Within r2SCAN, CaVO2F3 (Cc, no. 9) is found to have a net magnetic moment μ of 0.00 μB/atom.